Calculated properties

[MS0] InGaAl2P4 (indium gallium aluminum phosphide) (P-42m): V/N = 21.7 A^3/atom
[DFT (r2SCAN)] Cu2SiO4 (I-42d) (remark: doubtful): formation energy per atom = -1.55 eV per atom
[hybrid DFT (HSE06)] CsPbCO3F (P-6m2), +1.5% biaxial strain in the (0001) plane: calculated direct band gap = 5.151 eV, E_strain = 2.177 meV atom⁻¹, average in-plane stress (tensile positive) = 1.236 GPa
[WC] Cs2BaSrF6 (cesium barium strontium fluoride) (Fm-3m): conduction-band effective mass = 0.47 m0
[hybrid DFT (HSE06)] TiMnRhGe (titanium manganese rhodium germanide) (F-43m), -1.6% biaxial strain in the (001) plane: mass density = 9.052 g/cc, mean nearest-neighbour (NN) spacing = 2.551 angstrom, minimum distance from Ge to its nearest neighbors = 2.551 angstrom, distance from Ge to its farthest first-shell neighbor = 2.551 angstrom, lattice strain perpendicular to the (001) planes = 1.243 %
[DFT (PBEsol)] RhAl3 (P4/nmm): lowest q = 0 optical phonon frequency ν_opt (minus sign if imaginary) = 62.62 cm^-1
[r²SCAN+rVV10] YTeH (P-6m2): V/N = 19.4 A^3/atom
[PET-OMat-S+D3(BJ) (machine-learned potential)] BeZn4Se5 (beryllium zinc selenide) (I-4) (remark: without LO-TO splitting): highest phonon wavenumber at q = 0 (without LO–TO splitting) = 481 cm^-1
[DFT (PBEsol)] Sb2Te5 (Fdd2), on the lattice of As2Te5: mean nearest-neighbour (NN) spacing = 2.773 angstrom, avg. NN distance at the Sb site (3 neighbors) = 2.865 angstrom
[PET-OMat-S (machine-learned potential)] SrIn2P2 (strontium indium phosphide) (R-3m): formation energy per atom = -0.62 eV per atom
[DFT (r2SCAN)] In3BP4 (P-4m2): directionally averaged hole effective mass (harmonic mean) = 0.183 m0, isotropic shear modulus μ (Hill approximation) = 39.52 GPa, Hill Young's modulus EH = 101.8 GPa, second-order elastic constant C11 = 133.7 GPa, second-order elastic constant C12 = 36.32 GPa
[PET-OMat-S (machine-learned potential)] Nb-Ag-Co compound NbAgCo4 (F-43m) (remark: without LO-TO splitting): highest phonon wavenumber at q = 0 (without LO–TO splitting) = 340 cm^-1